DFT results

Within DFT-PBE, the (11-20) surface of MgZn3O4 in P3m1 (6.6 Å film) is found to have a specific surface energy of 0.98 J/m².